Calculated properties

Crystal & Symmetry & Method & Result \\
\hline
MgSn2O5 & Cmcm & r2SCAN & band-gap shift per unit pressure 40.4 meV/GPa; calculated change in band gap per unit volumetric strain -6.17 eV; calculated logarithmic volume derivative of the minimum direct bandgap -6.60 eV; bulk modulus (K) 152 GPa \\
BaCu$_2$SiSeS$_3$ & P1, #1 & r2SCAN & band-gap shift per unit pressure 26.2 meV/GPa; calculated change in band gap per unit volumetric strain -0.99 eV; calculated logarithmic volume derivative of the minimum direct bandgap 1.04 eV; bulk modulus (K) 37.7 GPa \\
NaFeNbSe3 & P21/m & r2SCAN & band-gap shift per unit pressure -46.4 meV/GPa; calculated change in band gap per unit volumetric strain 1.79 eV; calculated logarithmic volume derivative of the minimum direct bandgap 1.71 eV; d(log moment)/d(log volume) 0.55; bulk modulus (K) 38.5 GPa \\
cebaite Ba$_3$Ce$_2$(CO$_3$)$_5$F$_2$ & - & r2SCAN+U & band-gap shift per unit pressure -7.4 meV/GPa; calculated change in band gap per unit volumetric strain 0.53 eV; calculated logarithmic volume derivative of the minimum direct bandgap 0.52 eV; d(log moment)/d(log volume) 0.02; bulk modulus (K) 72.7 GPa \\